Calculated properties

crystal, system, method, remark, result
amorphous In-Zn oxide (In:Zn = 1:3), "O atom (bonded to 2 In and 2 Zn; to 1 In and 2 Zn without the defect; 3.33 Å from the defect) at interstitial H (charge +1; as a hydroxyl; nearest metals Zn at 2.3 Å, Zn at 2.5 Å, In at 2.6 Å, In at 2.9 Å and Zn at 2.9 Å)", r2SCAN meta-GGA, "not checked against measurements; a learned potential made the glass; includes a lasting rearrangement of the glass; without the cell's charged background, about 0.2 eV higher per unit of positive charge; with the core hole its sign may differ", initial-state O 1s binding energy relative to the average for oxygen in the defect-free film 0.35 eV; defect-induced initial-state shift in the O 1s binding energy of the same atom 0.50 eV
monoclinic HfO2, "pair made of a calcium-for-hafnium substitution and the oxygen vacancy, in its lowest form at each charge", HSE06 hybrid DFT, not checked against measurements, "lowest principal elastic dipole moment at charge -2 and EF = Ev (positive sign: defect expands the lattice) 2.5 eV; middle of the three eigenvalues of the elastic dipole P, charge state q = -2, Fermi level pinned at the VBM, P > 0 for expansion 6.4 eV; highest elastic dipole principal value for the defect with charge -2, Fermi level at the top of the valence band (expansion positive) 15.6 eV"
zircon (ZrSiO4), sulfur-for-oxygen substitution, G0W0 from r2SCAN + r2SCAN relaxation energies, an unsure finite-size correction; the host's gap may be too narrow; not converged with the cell's size; not checked against measurements, (+4/+2) transition level above the valence band 1.45 eV
non-crystalline In-Ga oxide of metal composition In:Ga = 1:2, "Ga atom (bonded to 4 O; 3.16 Å from the defect) at an O vacancy (charge +2; the missing O was bonded to 1 In and 3 Ga; nearest metals Ga at 1.8 Å, Ga at 2.3 Å, In at 2.8 Å, Ga at 3.2 Å and Ga at 3.5 Å)", r2SCAN meta-GGA, "not checked against measurements; a learned potential made the glass; without the cell's charged background, about 0.2 eV higher per unit of positive charge; with the core hole its sign may differ", initial-state Ga 1s binding energy relative to the average for gallium in the defect-free film 0.17 eV; defect-induced initial-state shift in the Ga 1s binding energy of the same atom -0.08 eV